compound & system & theory & remark & result \\
\hline
the reaction SiH2F* → SiH2* + F* on Mo(111) & - & harmonic transition-state theory on rev-vdW-DF2 & this method missed its lab check on barriers & base-10 logarithm of the forward reaction rate constant in s⁻¹ at 200 °C 9.1; base-10 logarithm of the forward reaction rate constant in s⁻¹ at 300 °C 9.8; base-10 logarithm of the forward reaction rate constant in s⁻¹ at 400 °C 10.3; 300 °C reverse rate constant per site at unit coverages, log10(k/s⁻¹) 7.5 \\
reaction Ru(PhEt)(chd)* → Ru(PhEt)* + chd* on Ru(0001) precovered with 5.0 O per nm² & 1.59 nm² cell, PhEt: ethylbenzene, chd: 1,3-cyclohexadiene & harmonic transition-state theory on r²SCAN+rVV10//rev-vdW-DF2 & the same calculation in rev-vdW-DF2 missed its lab check on clean surfaces' barriers; DFT didn't follow the whole path; may be too fast, as any rise to the separated fragments isn't counted & base-10 logarithm of the forward reaction rate constant in s⁻¹ at 200 °C -27.1; base-10 logarithm of the forward reaction rate constant in s⁻¹ at 300 °C -19.9; base-10 logarithm of the forward reaction rate constant in s⁻¹ at 400 °C -14.8; log10 of the reactive uptake coefficient at 300 °C, excluding site blocking by the layer -18.8 \\